tetragonal BeLiN [P4/nmm, No. 129] was studied in Slack's formula on r2SCAN's elastic constants, where its phonon thermal conductivity at T = 300 K (Slack model) equals 36.1 W/(m K). CsPt5GaP2 [P4/mmm] was studied in r2SCAN+rVV10, where its enthalpy of formation equals -0.64 eV per atom. Within PBEsol, Si: silicon with 1 Sb added and 3 Si removed, in charge state +1, structure 986e05 is found to have an energy change from the start of 0.00 eV. BaBe2Si2O7 [Pmn21] was studied in DFT (r2SCAN), where its total magnetic moment per atom equals 0.00 μB per atom. cubic Ga2IrRh [Fm-3m, No. 225] was studied in DFT (r2SCAN), where its volumetric mass density equals 13.16 g cm⁻³, its decomposition energy (negative if stable) equals -1 meV/atom, its crystal binding energy relative to isolated atoms equals 5.15 eV per atom and its electronic density of states at the Fermi level N(E_F) equals 0.39 per eV per atom. Within DFT (r2SCAN), rhombohedral GaNi2Ge2Sb [R-3m, No. 166] is found to have a mean atomic volume of 17.2 A^3/atom. Within DFT (r2SCAN), the helium interstitial in hexagonal Mo2Y3Si3 [P63/mcm, No. 193] is found to have a binding energy (BE) of one additional He atom of -1.58 eV, a relaxation volume Ω_rel of an interstitial helium atom of 6.1 Å3 and a Δμ_tot of the cell upon incorporation of a single He atom of 0.00 μ_B. tetragonal NbZr11Cs2Te8 [P4mm, No. 99] was studied in DFT (r2SCAN), where its mean atomic volume equals 30.6 A^3/atom. Within r2SCAN+rVV10, hexagonal BiPdCe [P63/mmc, No. 194] is found to have an enthalpy of formation of -0.92 eV per atom. Within DFT (r2SCAN), orthorhombic Sm9S8F11 [Imm2, No. 44] is found to have an enthalpy of formation of -3.50 eV per atom. orthorhombic HgICl [Pmmn, No. 59] was studied in rev-vdW-DF2, where its volumetric mass density equals 5.95 g cm⁻³ and its decomposition energy (negative if stable) equals 34 meV/atom. Within DFT (r2SCAN), cubic In3Rh3Ge4 [Im-3m, No. 229] is found to have a mean atomic volume of 18.2 A^3/atom.